First-principles data

CuPt-ordered In₀.₅Ga₀.₅Sb (R3m) by optB86b-vdW (remark: doubtful: it includes the strain energy of another functional's geometry) → formation energy from the elements -0.07 eV/atom
ordered Cd₀.₅Mg₀.₂₅Zn₀.₂₅S₀.₅Se₀.₅ (Fmm2) by PET-OMat-S (machine-learned potential) → formation energy from the elements -0.83 eV/atom
ordered Sn₀.₅Si₀.₅O₂ (P321) by SevenNet-l3i5 (machine-learned potential) → formation energy from the elements -2.01 eV/atom
Bi₂PCl₂I (Pmn2₁) by LDA (remark: doubtful: it includes the strain energy of another functional's geometry) → formation energy from the elements -0.61 eV/atom
RuCo₅ (P2/m) by PET-OMat-S (machine-learned potential) → formation energy from the elements 0.11 eV/atom
ordered W₀.₅Mo₀.₅SeTe (Cm), sheet, 1-layer-thick film by rev-vdW-DF2 → formation energy from the elements -0.30 eV/atom
Ni2CuSn (Cmcm) by PBE → formation energy from the elements -0.11 eV/atom
zirconium ditelluride (ZrTe₂) (P-3m1), sheet, 1-layer-thick film by PET-MAD-S 1.6 (machine-learned potential) (remark: doubtful: it includes the strain energy of another functional's geometry) → formation energy from the elements -1.04 eV/atom
LiAg3C2O6 (P1) by PBEsol → formation energy from the elements -1.05 eV/atom
ordered SnS₁.₅Se₀.₅ (P2₁/m) by r²SCAN+D3(BJ) → formation energy from the elements -0.54 eV/atom
TiSnSe₄ (P2/m) by LDA → formation energy from the elements -0.72 eV/atom
Sb₂SeSTe (P2/m) by PET-MAD-S 1.6+D3(BJ) (machine-learned potential) → formation energy from the elements -0.20 eV/atom
In₃Ga₂AlAs₃N₃ (P3m1) by r²SCAN (remark: doubtful: it includes the strain energy of another functional's geometry) → formation energy from the elements -0.17 eV/atom
HfSiC₂ (R3m) by PBEsol (remark: doubtful) → formation energy from the elements 0.01 eV/atom
dibarium nitride (Ba₂N) (R-3m) by PBE (remark: doubtful) → formation energy from the elements -0.44 eV/atom
ordered Sb₂Se₀.₅Te₂.₅ (C2/m), sheet, 1-layer-thick film by r²SCAN+D3(BJ) → formation energy from the elements -0.10 eV/atom
defect chalcopyrite zinc gallium selenide (I-4) by MACE-MPA-0 (machine-learned potential) → formation energy from the elements -0.66 eV/atom
ordered Sn₀.₂₅Si₀.₂₅Ge₀.₅ (R3m) by PBE (remark: doubtful: it includes the strain energy of another functional's geometry) → formation energy from the elements 0.10 eV/atom
ordered In₀.₅Ga₀.₅Te₀.₇₅Se₀.₂₅, sheet by PBE (remark: doubtful: it includes the strain energy of another functional's geometry) → formation energy from the elements -0.37 eV/atom
PbSnSSe (Pmm2) by PET-OMat-S (machine-learned potential) → formation energy from the elements -0.48 eV/atom
MgPb3O4 (I4mm) by rev-vdW-DF2 → formation energy from the elements -1.52 eV/atom
CrPt3Se8 (P2/m), sheet, 1 layer by rev-vdW-DF2 → formation energy from the elements -0.26 eV/atom
PdPtSTe (R3m) by MS2 (remark: doubtful: it includes the strain energy of another functional's geometry) → formation energy from the elements -0.22 eV/atom
NbWS₂Te₂ (P3m1) by PBE+D3(BJ) → formation energy from the elements -0.61 eV/atom